Calculated properties

Formula  Space group  Theory  Result
lead yttrium fluoride (PbYF5)  C2/c, No. 15  r2SCAN  magnetic moment 0.0 Bohr magnetons per atom
cerium cobalt phosphide (Ce2Co12P7)  P-6, No. 174  r2SCAN  density 7.88 g/cm3; formation energy with respect to competing phases 2 meV/atom; cohesive energy 4.91 eV atom⁻¹; D(EF) 0.43 per eV per atom